First-principles data

formula  functional  shortest C-Ru distance (adsorbate C, surface Ru) [Å]  length of the longest C-C bond within the adsorbed species [Å]
Cp adsorbed on Ru(10-15)  rev-vdW-DF2  2.14  1.48